DFT results

Within PBEsol, Zr3AlSe (Cmcm) is found to have a bulk modulus of 113 GPa.

Within MACE-MPA-0 (machine-learned potential), Hf5Mn4Ru (P4/mmm) is found to have a bulk modulus of 140 GPa.